First-principles data

r2SCAN+rVV10 gives 3-atom Au nucleus on an Ir(111) substrate (lowest heaped or upright form) a minimum Au–Au distance within the cluster of 2.61 Å, a shortest distance to a surface Ir atom of 2.66 Å, an overall charge state of the cluster from Bader charge analysis of -0.17 e, a Hirshfeld net spin population N↑ − N↓ of the cluster of 0.0 μ_B and a cluster/support interaction energy with the isolated cluster kept at its adsorbed geometry (positive for attraction) of 6.09 eV.

r2SCAN+rVV10 gives a 4-atom Au cluster on monolayer 1T-HfS2 (lowest heaped or upright form) a minimum Au–Au distance within the cluster of 2.52 Å, a shortest distance to a surface S atom of 2.28 Å, an overall charge state of the cluster from Bader charge analysis of -0.14 e, a Hirshfeld net spin population N↑ − N↓ of the cluster of 0.0 μ_B and a cluster/support interaction energy with the isolated cluster kept at its adsorbed geometry (positive for attraction) of 2.67 eV.